With r2SCAN, we obtain for the Co-Mn complex formed by replacing two Cu atoms with one Co and one Mn in copper (Cu) (Fm-3m) (108 sites, pair separation 2.56 Å, site-to-site distance 2.53 Å, 4 host atoms adjacent to both, ferromagnetic (parallel) spins) a minimum Mn-Cu distance of 2.56 Å and an offset Δr(Mn) from the lattice site of 0.01 Å.